DFT results

- Cs2Cd7SnSe10 (C2/c, no. 15): r²SCAN+rVV10 bulk modulus 33 GPa
- NiCu11Al8 (R-3m, no. 166): DFT (r2SCAN) bulk modulus 145 GPa
- Sc2Si2O7 (P21/c, no. 14): DFT (r2SCAN) bulk modulus 160 GPa
- BiGa2Ge4SbTe12 (P1): r²SCAN+rVV10 bulk modulus 27 GPa